According to rVV10, a 2D sheet of ScBiTe3 in No. 160 (1 layer) (remark: doubtful) has a VBM depth below vacuum of 5.95 eV.